Calculated properties

Q: What does transition-state theory on optB88-vdW//r²SCAN+rVV10 give for the reaction O-H* + HfCpCl3 → O-Hf(C5H5)Cl2* + HCl (HfCpCl3 = trichloro(cyclopentadienyl)hafnium) at a full inhibitor layer of acetylacetone (enol) (bound by Hacac + OH* → C5H7O2* + H2O; 3.3 per nm²) on a-HfO₂ with a surface OH coverage of 6.7 per nm² (1.19 nm² cell, gas at 10 Pa) (remark: not checked against measurements; a surface atom is drawn up, over an unknown barrier; an unconfirmed saddle; one patch of a glass that a learned potential made; with estimated vibrations)?
A: The log10 of the surface reaction rate constant relative to the adsorbed state, k in s⁻¹, T = 250 °C is -6.6.